We ran a collision-limit estimate on ωB97M-V//PBE0-D3(BJ) on the gas-phase reaction In(OtBu)3 → In(OtBu)2 + OtBu (remark: not checked against measurements) and found that its log10 of an upper bound on the high-pressure rate constant in s⁻¹ (200 °C) is -13.6, its log10 of an upper bound on the high-pressure rate constant in s⁻¹ (300 °C) is -7.6 and its log10 of an upper bound on the high-pressure rate constant in s⁻¹ (400 °C) is -3.3.

We ran a collision-limit estimate on PBE0-D3(BJ) on the gas-phase reaction ZnCl2(NMe3) → ZnCl2 + NMe3 (remark: not checked against measurements) and found that its log10 of an upper bound on the high-pressure rate constant in s⁻¹ (200 °C) is 6.0, its log10 of an upper bound on the high-pressure rate constant in s⁻¹ (300 °C) is 7.9 and its log10 of an upper bound on the high-pressure rate constant in s⁻¹ (400 °C) is 9.2.

When the gas-phase reaction GaCl2(NHiPr) → GaCl2 + NHiPr is calculated with a collision-limit estimate on ωB97M-V//PBE0-D3(BJ) (remark: not checked against measurements), the log10 of an upper bound on the high-pressure rate constant in s⁻¹ (200 °C) is -17.2, the log10 of an upper bound on the high-pressure rate constant in s⁻¹ (300 °C) is -10.7 and the log10 of an upper bound on the high-pressure rate constant in s⁻¹ (400 °C) is -6.1.

We ran a collision-limit estimate on PBE0-D3(BJ) on the gas-phase reaction GeMe3Cl → GeMe2Cl + Me (remark: not checked against measurements) and found that its log10 of an upper bound on the high-pressure rate constant in s⁻¹ (200 °C) is -17.1, its log10 of an upper bound on the high-pressure rate constant in s⁻¹ (300 °C) is -10.8 and its log10 of an upper bound on the high-pressure rate constant in s⁻¹ (400 °C) is -6.4.

When the gas-phase reaction MoO2(acac)2 → MoO(acac)2 + O (acac: acetylacetonato) is calculated with a collision-limit estimate on ωB97M(2)//PBE0-D3(BJ) (remark: not checked against measurements; a ground state's spin is unsure), the log10 of an upper bound on the high-pressure rate constant in s⁻¹ (200 °C) is -41.1, the log10 of an upper bound on the high-pressure rate constant in s⁻¹ (300 °C) is -31.0 and the log10 of an upper bound on the high-pressure rate constant in s⁻¹ (400 °C) is -23.8.

When the gas-phase reaction NbF5(NCMe) → NbF5 + MeCN (NCMe: acetonitrile) is calculated with a collision-limit estimate on PBE0-D3(BJ) (remark: not checked against measurements), the log10 of an upper bound on the high-pressure rate constant in s⁻¹ (200 °C) is 9.2, the log10 of an upper bound on the high-pressure rate constant in s⁻¹ (300 °C) is 10.6 and the log10 of an upper bound on the high-pressure rate constant in s⁻¹ (400 °C) is 11.7.

When the gas-phase reaction Zn(OSiMe3)2 → Zn(OSiMe3) + OSiMe3 is calculated with a collision-limit estimate on ωB97M(2)//PBE0-D3(BJ) (remark: not checked against measurements), the log10 of an upper bound on the high-pressure rate constant in s⁻¹ (200 °C) is -28.9, the log10 of an upper bound on the high-pressure rate constant in s⁻¹ (300 °C) is -20.4 and the log10 of an upper bound on the high-pressure rate constant in s⁻¹ (400 °C) is -14.5.

When the gas-phase reaction SiCl(NH2)3 → Si(NH2)3 + Cl is calculated with a collision-limit estimate on CCSD(T)//PBE0-D3(BJ) (remark: not checked against measurements), the log10 of an upper bound on the high-pressure rate constant in s⁻¹ (200 °C) is -37.3, the log10 of an upper bound on the high-pressure rate constant in s⁻¹ (300 °C) is -27.8 and the log10 of an upper bound on the high-pressure rate constant in s⁻¹ (400 °C) is -21.2.

When the gas-phase reaction Mo(C2Me2)(CO)5 → Mo(CO)5 + butyne (C2Me2: 2-butyne, butyne: 2-butyne) is calculated with a collision-limit estimate on ωB97M-V//PBE0-D3(BJ) (remark: not checked against measurements), the log10 of an upper bound on the high-pressure rate constant in s⁻¹ (200 °C) is 6.5, the log10 of an upper bound on the high-pressure rate constant in s⁻¹ (300 °C) is 8.5 and the log10 of an upper bound on the high-pressure rate constant in s⁻¹ (400 °C) is 9.9.

We ran a collision-limit estimate on ωB97M-V//PBE0-D3(BJ) on the gas-phase reaction ZnClI → ZnCl + I (remark: not checked against measurements) and found that its log10 of an upper bound on the high-pressure rate constant in s⁻¹ (200 °C) is -17.3, its log10 of an upper bound on the high-pressure rate constant in s⁻¹ (300 °C) is -11.4 and its log10 of an upper bound on the high-pressure rate constant in s⁻¹ (400 °C) is -7.3.

When the gas-phase reaction SiCpH3 → SiH3 + Cp is calculated with a collision-limit estimate on r2SCAN-D4//PBE0-D3(BJ) (remark: not checked against measurements), the log10 of an upper bound on the high-pressure rate constant in s⁻¹ (200 °C) is -10.9, the log10 of an upper bound on the high-pressure rate constant in s⁻¹ (300 °C) is -5.8 and the log10 of an upper bound on the high-pressure rate constant in s⁻¹ (400 °C) is -2.1.

We ran a collision-limit estimate on CCSD(T)//PBE0-D3(BJ) on the gas-phase reaction Ga(SiH3)3 → Ga(SiH3)2 + SiH3 (remark: not checked against measurements) and found that its log10 of an upper bound on the high-pressure rate constant in s⁻¹ (200 °C) is -12.8, its log10 of an upper bound on the high-pressure rate constant in s⁻¹ (300 °C) is -7.5 and its log10 of an upper bound on the high-pressure rate constant in s⁻¹ (400 °C) is -3.7.